DFT results

SrPd₂Zn (C2/m), neutral Zn-on-Pd antisite defect, supercell size: 36 atoms / r2SCAN / mean outward shift of the defect site's first shell of neighbours -0.045 Å / largest shift of a host atom 0.114 Å